Q: What does r²SCAN give for Bi2SiO5 (Cmc21)?
A: The average volume per atom is 14 A^3/atom.

Q: What does G0W0 from r2SCAN give for CaAl2P2 (P63/mmc) (start: r²SCAN)?
A: The minimum over k of E$_c$(k) − E$_v$(k) in r2SCAN-based G0W0 is 2.72 eV and the E$_g$,dir − E$_g$ (G0W0 on r2SCAN) is 1.49 eV.

Q: What does r²SCAN give for MgNi$_4$Be$_3$ (P4/mmm)?
A: The formation energy per atom is -0.4 eV/atom.

Task: estimate the r²SCAN result for Cs$_2$Rh$_2$Cd$_4$Br (P4/mmm).
Answer: formation energy per atom -0.5 eV/atom

Q: What does r2SCAN+rVV10 give for MgNbC$_2$O$_5$ (C2/m) (remark: without LO-TO splitting)?
A: The highest optical phonon frequency at Γ is 1838 cm^-1.

Q: What does r²SCAN give for KPaF$_6$ (R$\bar{3}$)?
A: The calculated density is 5.01 g/cc, the decomposition energy (negative if stable) is 18 meV/atom and the cohesive energy E$_c$ is 5.41 eV/atom.

Task: estimate the r²SCAN result for HfTi$_2$Ir$_2$B$_2$ (Cmmm).
Answer: average volume per atom 13 A^3/atom

Task: estimate the r2SCAN+rVV10 result for NaGaBr$_4$ (I4$_1$/a).
Answer: calculated density 3.90 g/cc, decomposition energy (negative if stable) 30 meV/atom and cohesive energy E$_c$ 2.90 eV/atom